Computed values

At the r2SCAN level, yuanjiangite (AuSn) (biaxial ε∥ = -1%, (0001) plane) shows an out-of-plane strain ε⊥ for the (0001) orientation of 0.715 %.
According to r2SCAN+rVV10, hexagonal TaWMo2Se8 (P-6m2) (biaxial ε∥ = +3%, (0001) plane) has an out-of-plane strain ε⊥ for the (0001) orientation of -1.220 %.
At the r2SCAN level, rhombohedral CdZn3O4 (R-3m) (biaxial ε∥ = -1%, (0001) plane) shows an out-of-plane strain ε⊥ for the (0001) orientation of 0.806 %.
At the r2SCAN level, trigonal Li14P2N6O3 (P-3) (biaxial ε∥ = +1.2%, (0001) plane) shows an out-of-plane strain ε⊥ for the (0001) orientation of -0.684 %.